Calculated properties

compound  space group  system  functional  remark  result
TaB₂  No. 191  vacancy-mediated migration of W, on the Ta sublattice, in a pair with one Ta vacancy  optB86b-vdW on r2SCAN geometries  not checked against measurements  solute–vacancy binding energy (positive = attractive) 0.14 eV
Ag  No. 225  under (110)[001] shear, all other stress components relaxed  PBEsol  not checked against measurements; in r2SCAN an instability sets in before the peak  shear strain (engineering) at peak stress 24.5 %